DFT results

Ca6Cu6BiP5 (P-62m)
functional: r2SCANh
average volume per atom: 19.5 Å^3/atom

BaHgO2 (R-3m)
functional: DFT-HSE06
ΔH_f: -1.66 eV per atom